Simulation summary

With r2SCAN+D3(BJ), we obtain for KHBr$_2$ (P6$_3$/mmc) a formation energy per atom of -1.25 eV/atom.
Calculations on MgAg$_2$SnSe$_4$ (I$\bar{4}$2m) with HSE06 yield a formation energy per atom of -0.60 eV/atom.
With PBEsol, we obtain for SrMg$_5$Te$_6$ (C2/m) a formation energy per atom of -0.96 eV/atom.
Calculations on As4Se3 (R-3m) with r2SCAN+D3(BJ) yield a formation energy per atom of -0.07 eV/atom.
Calculations on ordered CGe$_{0.5}$Si$_{2.5}$ (P3m1) with HSE06 yield a formation energy per atom of 0.33 eV/atom.
Calculations on TiSi (Cmcm) with LDA yield a formation energy per atom of -0.86 eV/atom. As measured, TiSi (orthorhombic, Pnma) has a formation enthalpy of -39.2 kcal/mol.
Calculations on Hg$_2$MgTe$_3$ (Imm2) with r2SCAN+SOC (remark: doubtful: it includes the strain energy of another functional's geometry) yield a formation energy per atom of -0.49 eV/atom.
With mBEEF, we obtain for Ir2Si (P-62m) (remark: doubtful: it includes the strain energy of another functional's geometry) a formation energy per atom of -0.26 eV/atom.
With PET-OMAD-S (machine-learned potential), we obtain for ordered Sc$_{0.5}$Al$_{0.5}$N (P2/m) a formation energy per atom of -1.64 eV/atom.
Calculations on TiCuAl$_2$ (I$\bar{4}$m2) with PET-OMat-S (machine-learned potential) yield a formation energy per atom of -0.24 eV/atom.
Calculations on BaSr$_3$CaO$_5$ (Cm) with r²SCAN yield a formation energy per atom of -2.94 eV/atom.
With PBEsol, we obtain for TaNbRu$_3$Co$_3$ (P4mm) a formation energy per atom of -0.18 eV/atom.
With PET-MAD-S 1.6+D3(BJ) (machine-learned potential), we obtain for Ge3H12GaN (R3m) a formation energy per atom of 0.12 eV/atom.
Calculations on SbAsSe$_3$ (C2/m) with rVV10 yield a formation energy per atom of -0.16 eV/atom.
With PET-OMat-S (machine-learned potential), we obtain for Mg3Zn2S2SeTe2 (Cm) a formation energy per atom of -0.90 eV/atom.
Calculations on La$_4$P$_3$Se (I4/mmm) with HSE06 (remark: doubtful: it includes the strain energy of another functional's geometry) yield a formation energy per atom of -1.96 eV/atom.